With r²SCAN+rVV10, we obtain for the reaction Zr* + 4 F* + 3 HI(g) → ZrFI3(g) + 3 HF(g) at the added Zr atom (originally bonded to 6 F) on (100) surface of β-ZrF4 with one ZrF4 unit added (periodic surface cell, 1.54 nm² in area) (remark: this method missed its lab check on which materials etch) a ΔE_rxn per atom removed (overall reaction) of 2.92 eV.